Task: estimate the a fit to the RPA's screening (on r2SCAN's bands) result for hafnium germanate [I4<sub>1</sub>/a].
Answer: inverse range of the screening 1.52 Å⁻¹

Task: estimate the r2SCAN+rVV10 result for CsGeH<sub>3</sub> [R3m].
Answer: volume 19.0 Å³ per atom

Q: What does r2SCAN give for the Na<sub>3</sub>CuSn<sub>2</sub>Ge<sub>2</sub> (110) surface [Pmmn]?
A: The surface energy is 0.26 J/m².

Q: What does r2SCAN+U give for Mg<sub>3</sub>Mn<sub>5</sub>O<sub>4</sub>(BO<sub>3</sub>)<sub>4</sub> [P1]?
A: The density is 3.88 g/cm³ and the energy above competing phases is -7 meV/atom.

Q: What does r2SCAN give for Ti<sub>5</sub>Si<sub>4</sub> [Pnma]?
A: The magnetic moment is 0.00 μB per atom.

Task: estimate the Boltzmann equation in r2SCAN+rVV10 result for zinc-blende BePo [F-43m] (temperature: 300).
Answer: mean lattice thermal conductivity at 300 K by the Boltzmann equation in r2SCAN 53.58 W/(m K), lattice thermal conductivity in its worst direction at 300 K by the Boltzmann equation in r2SCAN 53.58 W/(m K), ratio of the best direction's lattice thermal conductivity to the worst's at 300 K by the Boltzmann equation in r2SCAN 1.00, mean width of the phonons, as a share of their frequency, in r2SCAN with dispersion forces at 300 K 0.5 % and share of the lattice thermal conductivity that is tunnelling between modes at 300 K by the Boltzmann equation in r2SCAN 0.25 %

Q: What does LDA give for the (11-20) surface of RbAuZn [P-3m1]?
A: The surface energy is 0.54 J/m².

Q: What does r2SCAN give for KNaLiAs [P63mc]?
A: The volume is 27.5 Å³ per atom.

Q: What does r2SCAN+rVV10 give for the (210) surface of NOF [Pnma]?
A: The surface energy is 0.13 J/m².

Task: estimate the r2SCAN+U result for Rb<sub>3</sub>NbO<sub>4</sub> [Pnma] (spin-paired calculation).
Answer: formation energy -2.43 eV per atom

Task: estimate the Boltzmann equation in PET-MAD, on a structure that the potential relaxed and DFT didn't result for Li2CuTaSe4 [P-42m] (temperature: 300).
Answer: mean lattice thermal conductivity at 300 K by the Boltzmann equation in a learned potential 3.66 W/(m K), lattice thermal conductivity in its best direction at 300 K by the Boltzmann equation in a learned potential 6.97 W/(m K), lattice thermal conductivity in its worst direction at 300 K by the Boltzmann equation in a learned potential 2.01 W/(m K), ratio of the best direction's lattice thermal conductivity to the worst's at 300 K by the Boltzmann equation in a learned potential 3.47, mean lattice thermal conductivity with one isotope of each element at 300 K by the Boltzmann equation in a learned potential 3.72 W/(m K) and mean width of the phonons, as a share of their frequency, at 300 K by the Boltzmann equation in a learned potential 2.62 %

Q: What does r2SCAN give for Ba<sub>2</sub>YO<sub>4</sub> [I4/mmm]?
A: The volume is 18.4 Å³ per atom.

Q: What does r2SCAN+rVV10 give for ordered GeTe<sub>0.75</sub>S<sub>0.25</sub> [R-3m]?
A: The volume is 26.9 Å³ per atom.

Q: What does PBEsol give for Ca5Sm2Rh [C2/m] (wavelength: 633, thickness: 10)?
A: The least plasma energy over polarisations is 1.94 eV, the ratio of the second-greatest to the greatest of the three principal plasma energies is 0.97, the reflectance at 633 nm is 58 %, the plasmonic quality −ε1/ε2 at 633 nm is 0.64, the lightness L* is 78 and the redness a* is 2.

Q: What does r2SCAN give for In<sub>2</sub>Ga<sub>3</sub>O<sub>7</sub> [P6<sub>3</sub>/mmc]?
A: The bulk modulus is 117 GPa.

Q: What does r2SCAN+rVV10 give for TlMg2SbO6 [P-1]?
A: The shear modulus is 53 GPa and the Young's modulus is 140 GPa.

Task: estimate the r2SCAN+U result for LTT La<sub>2</sub>NiO<sub>4</sub>.
Answer: lowest optical vibration at Γ 72 cm⁻¹

Task: estimate the r2SCAN result for TlSn<sub>2</sub>Br<sub>5</sub> [I4/mcm].
Answer: volume 32.4 Å³ per atom

Q: What does r2SCAN+rVV10 give for the (110) surface of CsGe2Cl5 [Pmn21]?
A: The surface energy is 0.17 J/m².

Q: What does phonons at Γ and the response to a field (r2SCAN+rVV10) give for Zn<sub>8</sub>Bi<sub>3</sub>Sb<sub>13</sub> [P1] (temperature: 600, bands: hse06, carriers: electrons, doping: 19)?
A: The static permittivity, as AMSET was given it is 14.7 and the polar phonon's effective energy is 17 meV.

Task: estimate the r2SCAN result for the (11-20) surface of YbCu2Al [P63/mmc].
Answer: surface energy 1.41 J/m²

Q: What does r2SCAN+rVV10 give for ordered BeTe<sub>0.8</sub>S<sub>0.2</sub> [Cc]?
A: The bulk modulus is 66 GPa.

Q: What does r2SCAN give for GeTeO<sub>5</sub> [C2/c] (temperature: 300, grain: 20)?
A: The lattice thermal conductivity in its best direction at 300 K by the Boltzmann equation in r2SCAN is 17.92 W/(m K), the mean lattice thermal conductivity with one isotope of each element at 300 K by the Boltzmann equation in r2SCAN is 13.01 W/(m K), the share of the heat-carrying phonons' scattering that is by four-phonon collisions at 300 K by the Boltzmann equation in r2SCAN is 8.3 %, the free path beyond which half of the heat is carried at 300 K by the Boltzmann equation in r2SCAN is 64.0 nm, the lattice thermal conductivity along a at 300 K by the Boltzmann equation in r2SCAN is 10.17 W/(m K) and the lattice thermal conductivity along b at 300 K by the Boltzmann equation in r2SCAN is 10.35 W/(m K).

Task: estimate the r2SCAN's bands fitted to HSE06's (with spin-orbit coupling) result for sulvanite-type copper tantalum telluride (temperature: 900, bands: hse06, doping: 19).
Answer: band gap of the bands used, in HSE06 with spin-orbit coupling, negative for an overlap 1.65 eV

Task: estimate the r2SCAN result for Na2LiMgB6C6 [R3].
Answer: magnetic moment 0.00 μB per atom

Task: estimate the r2SCAN result for AgAu<sub>3</sub>O<sub>6</sub> [P1] (temperature: 300).
Answer: lattice thermal conductivity in its best direction at 300 K by the Boltzmann equation in r2SCAN 41.04 W/(m K), mean lattice thermal conductivity with one isotope of each element at 300 K by the Boltzmann equation in r2SCAN 30.01 W/(m K), share of the heat-carrying phonons' scattering that is by four-phonon collisions at 300 K by the Boltzmann equation in r2SCAN 4.6 %, free path beyond which half of the heat is carried at 300 K by the Boltzmann equation in r2SCAN 134.7 nm, lattice thermal conductivity along a at 300 K by the Boltzmann equation in r2SCAN 31.51 W/(m K) and lattice thermal conductivity along b at 300 K by the Boltzmann equation in r2SCAN 37.33 W/(m K)

Q: What does r2SCAN give for spinel MgRh2O4 [Fd-3m]?
A: The calculated least direct gap is 1.59 eV.

Q: What does r2SCANh, of the electrons alone, at long wavelengths give for IrTa3O9 [P63]?
A: The birefringence is 0.043 and the refractive index is 2.408.

Q: What does r2SCAN give for the (001) surface of CuAl4Sb3Te2 [I-4m2] (remark: may be polar)?
A: The surface energy is 0.92 J/m².

Task: estimate the r2SCAN+rVV10 result for the Nd<sub>2</sub>ScInO<sub>6</sub> (11-20) surface [P31m].
Answer: surface energy 1.12 J/m²

Task: estimate the r2SCAN+U result for SmBiV<sub>2</sub>W<sub>2</sub>O<sub>12</sub> [P2<sub>1</sub>].
Answer: density 7.70 g/cm³ and energy above competing phases 43 meV/atom

Q: What does r2SCAN+rVV10 give for lithium metaborate [Pnma]?
A: The density is 2.19 g/cm³, the energy above competing phases is 42 meV/atom and the cohesive energy is 5.97 eV/atom.
Measurements on LiBO2 (P21/c) find a density of 2.223 g/cm³ (298 K).